When CaRb2H2Cl2 (P4/mmm, tetragonal) (in the K2CaH2Cl2 lattice) is calculated with PBE+D3(BJ), the minimum optical phonon frequency ω_min at the Γ point (imaginary modes negative) is 42.67 cm^-1.

We ran r2SCAN+rVV10 on MoW2GeSi5 (Cm, monoclinic) and found that its DOS within ~0.2 eV of EF is 0.074 states/eV per atom.

When SnMgS2 (P4mm, tetragonal) is calculated with rev-vdW-DF2, the hole effective mass (harmonic mean over directions) is 0.730 m₀.

We ran PET-OMat-S (machine-learned potential) on Hf3Ge (Pm-3n, cubic) and found that its compression modulus is 107 GPa.

We ran PET-OMat-S (machine-learned potential) on Fe2CoPt (Cmcm) (remark: without LO-TO splitting) and found that its highest-frequency Γ mode without LO–TO splitting is 266 cm^-1.

When Mg3Y2As4 (P-43m) is calculated with RPBE, the V/N is 30.2 Å3/atom.

When SnGeSTe (R3m, rhombohedral) ((0001) in-plane biaxial strain of -2.4%) is calculated with CHGNet 0.3.0 (machine-learned potential), the V/N is 26.4 Å3/atom.

We ran PBEsol on Na3SbTe4 (Pm-3m, cubic) (in the Ag3SbTe4 lattice) (remark: doubtful) and found that its DOS within ~0.2 eV of EF is 0.646 states/eV per atom.